First-principles data

Task: estimate the MS-B86bl result for Zr4SiC2 (P2_1/m).
Answer: N(E) within ~0.4 eV of EF 0.474 states/eV per atom

Q: What does DFT (LDA) give for Ru7Ir5 intermetallic (P3m1)?
A: The N(E) within ~0.4 eV of EF is 0.876 states/eV per atom.

Task: estimate the SevenNet-l3i5+D3(BJ) (machine-learned potential) result for Sn3S5Se (P31m).
Answer: Voigt–Reuss–Hill shear modulus 18.36 GPa, modulus of elasticity (Hill average) 46.54 GPa, C11 109.1 GPa, C12 40.08 GPa, C13 13.49 GPa and C33 26.95 GPa

Task: estimate the rMGGAC result for Sb replacing Si (Sb_Si) in akimotoite (MgSiO3) (R-3) (1 out of 8).
Answer: total magnetization of the cell 1.003 μB and maximum site-projected spin moment 0.289 μB

Task: estimate the MN15-L result for Pt2BiSbAs2 (P21).
Answer: N(E) within ~0.4 eV of EF 0.183 states/eV per atom

Task: estimate the DFT (r2SCAN) result for a neutral Cu vacancy (V_Cu) in K3CuC4N4 (R3c) (48-atom simulation cell, with respect to the elemental phases).
Answer: defect formation energy 4.16 eV

Task: estimate the DFT (LDA) result for the (001) surface of vanadium phosphide (VP4) (C2/m) (film 14.6 angstroms in thickness).
Answer: work function Φ 5.39 eV

Q: What does DFT (r2SCAN) give for the Bi2Ge2O7 (110) surface (C2/m) (film 11.3 angstroms in thickness)?
A: The calculated smallest valence-to-conduction band gap at the same k-point is 2.809 eV.

Q: What does DFT (r2SCAN) give for Be substituting for Si in CrB-type ScSi (Cmcm) (8.33% Be)?
A: The N(E) within ~0.4 eV of EF is 0.515 states/eV per atom.

Q: What does DFT (LDA) give for SnSi5 (P3m1)?
A: The N(E) within ~0.4 eV of EF is 0.111 states/eV per atom.

Task: estimate the DD-r2SCANH result for a neutral Cl vacancy in Hg3As2Cl2 (P-1) (35-atom cell).
Answer: calculated ε(lowest unoccupied) − ε(highest occupied) 1.226 eV, total magnetization of the cell 1 μB and maximum site-projected spin moment 0.373 μB

Q: What does DFT (r2SCAN) give for a neutral Bi self-interstitial (Bi_i) in CuHf2Bi3 intermetallic (P-4m2) (24-atom simulation cell, with respect to the elemental phases)?
A: The defect formation energy is 0.76 eV.

Task: estimate the DFT-PBEsol result for Ca replacing Ba (Ca_Ba) in barium niobium oxide (Ba2Nb5O9) (P4/mmm) (1 out of 4).
Answer: N(E) within ~0.4 eV of EF 0.202 states/eV per atom

Task: estimate the DFT (r2SCAN) result for Hf2Zr4Pt3AuNi2Al6 (Cm) (remark: doubtful: the cell and its end members may not have kept one structure).
Answer: enthalpy of mixing ΔH_mix from the Amm2 end members HfZr2Pt2NiAl3 and HfZr2Au2NiAl3 4.242 meV atom⁻¹

Q: What does HSEsol give for the (110) surface of ZrTiPd2 intermetallic (P4/mmm) (film 6.5 angstroms in thickness)?
A: The calculated band gap is 0.00 eV.

Task: estimate the PBEsol+D3 result for the CsO3Br (11-20) surface (R3m) (film 12.9 angstroms in thickness) (remark: doubtful: it includes the strain energy of another functional's geometry).
Answer: γ_surf 0.36 J/m2